Simulation summary

With DFT-r2SCAN, we obtain for the rhenium aluminum germanide ReAlGe (P4/nmm) a conduction-band effective mass of 0.41 mₑ.
With PBEsol+SOC, we obtain for CsCaP (P4/nmm) a calculated bandgap energy of 1.60 eV.
Calculations on BaPtAs2O8 (C2/m) with r²SCAN+D3(BJ)-ATM (remark: doubtful) yield a directional harmonic mean hole mass ⟨1/m_h*⟩⁻¹ of 2.359 mₑ.
With DFT-r2SCAN, we obtain for Cs2PbCl5Br (I4mm) a conduction-band effective mass of 0.49 mₑ.
With PET-MAD-S 1.6 (machine-learned potential), we obtain for WSi5C6 (P3m1) a G_Hill of 148.6 GPa, a Young's modulus (Voigt–Reuss–Hill average) of 362.8 GPa, a stiffness matrix element C11 of 432.9 GPa, a stiffness matrix element C12 of 119.6 GPa, a stiffness matrix element C13 of 87.31 GPa and a stiffness matrix element C33 of 497.4 GPa.
Calculations on Zr2MoWGe4Si4 (C222) with PET-OMat-S (machine-learned potential) yield a ΔH_f of -0.31 eV/atom.
Calculations on the tungsten nickel silicide W2NiSi (P4/mmm) with HISS yield a volume per atom of 13.5 Å³ per atom.
With MACE-MPA-0 (machine-learned potential), we obtain for the titanium niobium germanide Ti2NbGe3 (P-6m2) a stiffness matrix element C44 of 93.06 GPa, a Poisson's ratio (Hill) of 0.373, a longitudinal sound velocity v_l (polycrystalline) of 5.191 km/s, a transverse sound velocity v_t of the polycrystalline aggregate of 2.338 km/s and an elastic-constant Debye temperature T_D of 308.8 K.
Calculations on the zinc hafnium bismuth antimonide Zn4Hf4Bi3Sb (I4mm) with BEEF-vdW (remark: doubtful: it includes the strain energy of another functional's geometry) yield an enthalpy of mixing ΔH_mix from the P4/nmm end members ZnHfBi and ZnHfSb of 6.088 meV atom⁻¹.
With PET-OMat-S (machine-learned potential), we obtain for Cu5Si (pentacopper silicide) (P-62m) a lowest zone-centre optic mode frequency (negative when imaginary) of 117.2 cm^-1.
With r²SCAN0, we obtain for Na2SiSeO6 (R3) ((11-20) plane strained biaxially by +2.25%) a volume per atom of 10.6 Å³ per atom.
Calculations on InAl2P2Sb (Imm2) with DFT-PBEsol yield a volume per atom of 24.6 Å³ per atom.
Calculations on the barium zirconium lead oxide Ba4Zr3PbO12 (Im-3m) (+1.6% uniaxial deformation along [111], cell otherwise fixed) with DFT-PBEsol (remark: without LO-TO splitting) yield a highest phonon wavenumber at q = 0 (without LO–TO splitting) of 740 cm^-1.
With MACE-MPA-0 (machine-learned potential), we obtain for ordered Mg0.5Zn0.5Lu (Fm-3m) a B_0 of 49 GPa.
With DFT-r2SCAN, we obtain for WNi2Pt2 intermetallic (C2/m) a ΔH_f of -0.21 eV/atom.
With DFT-HSE06, we obtain for Lu2SiO5 (lutetium oxyorthosilicate) (C2/c) a calculated lowest direct band-gap energy E_dir of 6.452 eV. Experimentally, Lu2SiO5 (monoclinic C2/c) has an optical gap of 6.26 eV (single crystal, 298 K, Ce-doped, unoriented plate, linear extrapolation of absorption edge, optical transmission).
Calculations on Ti3Bi (Pm-3n) with DFT-PBEsol (remark: without LO-TO splitting) yield a highest phonon wavenumber at q = 0 (without LO–TO splitting) of 297 cm^-1.
Calculations on BaPAs (P21/m) with HSEsol (remark: doubtful: it relaxed to a cell whose proportions differ from the given one's by over 8%) yield a calculated bandgap energy of 0.00 eV.
Calculations on Al4PAs2Sb (R3m) with PET-OMAD-S (machine-learned potential) yield a stiffness matrix element C44 of 29.78 GPa, a Poisson's ratio (Hill) of 0.286, an estimated Vickers hardness (empirical correlation) of 4.859 GPa, a longitudinal sound velocity v_l (polycrystalline) of 5.463 km/s, a transverse sound velocity v_t of the polycrystalline aggregate of 2.988 km/s and an elastic-constant Debye temperature T_D of 345.6 K.
With DFT-PBEsol, we obtain for TaW4Mo intermetallic (P-3m1) a stiffness matrix element C33 of 471.9 GPa, a stiffness matrix element C44 of 146.9 GPa, a ħω_p (directional average) of 7.186 eV, an ω_p ∥ c of 6.972 eV, an orientationally averaged ρλ figure of merit of 8.846 10⁻¹⁶ Ω m² and a ρλ perpendicular to the c-axis of 8.704 10⁻¹⁶ Ω m².
Calculations on the niobium ruthenium boride NbRu3B (Pm-3m) with rev-vdW-DF2 (remark: without LO-TO splitting) yield a highest phonon wavenumber at q = 0 (without LO–TO splitting) of 688 cm^-1.
With vdW-DF3-opt2, we obtain for ordered PbSe0.25Te0.75 (Pmmm) a calculated lowest direct band-gap energy E_dir of 0.330 eV.
With DFT-PBEsol, we obtain for TiGa intermetallic (Cmcm) a volume per atom of 15.6 Å³ per atom.
Calculations on ZrTe (zirconium monotelluride) (P4/nmm) ((001) plane strained biaxially by -1.2%) with vdW-DF3-opt1 yield an energy relative to the unstrained structure of 5.191 meV atom⁻¹ and an average in-plane stress (tensile positive) of -2.664 GPa.